Computed values

* GdGa$_2$Al (R$\bar{3}$m, No. 166): PBE+U magnetic moment 0.0 μB/atom
* Cd$_2$Zn$_3$Se$_2$Te$_3$ (R3m, No. 160): PET-OMAD-S (machine-learned potential) elastic modulus C$_{44}$ 17.05 GPa, ν$_{VRH}$ 0.327, aggregate compressional wave velocity V$_P$ 3.604 km/s, aggregate shear-wave velocity V$_S$ 1.826 km/s, Debye temperature from elastic constants 200.4 K
* HfSe2, sheet: GGA-PBE VBM depth below vacuum 5.7 eV
* Mn$_2$TlP$_3$ (P$\bar{6}$m2, No. 187), P = 9 GPa: GGA-PBEsol magnetic moment 0.3 μB/atom